First-principles data

Within optB88-vdW, TaCo3Al2 (space group P4/mmm) is found to have a density of states within about 0.4 eV of the Fermi energy of 0.588 states/eV per atom.